formula  space group  method  calculated band gap [eV]
CaAc2GeO6  R-3  DFT-HSE06  6.0
GdYH4 (gadolinium yttrium hydride)  P4/mmm  DFT-r2SCAN  0.0
Na3SbO4  P2/c  DFT-HSE06  4.2
alpha-TiNBr  Pmmn  DFT-HSE06  1.6